First-principles data

Formula, Symmetry, Case, Method, Result, lab value
quartz-type GeO₂, -, +1.6% uniaxial strain along [1-100], LDA, calculated band-gap energy 3.41 eV, "unstrained GeO2 (hexagonal, quartz type, P3121): band gap = 6.6 eV"
Mo2RuNi, Pmm2, -, BLYP, atomic volume 14.7 Å3/atom, -
BaZnSn, Cmcm, -, r2SCAN+SOC, electronic density of states near the Fermi level (within about 0.4 eV) 0.289 states/eV per atom, -
β-GaN, -, +2.4% shear strain between [110] and [001], BEEF-vdW, calculated band-gap energy 1.49 eV, "unstrained GaN (cubic, F-43m): band gap = 3.23 eV (300 K)"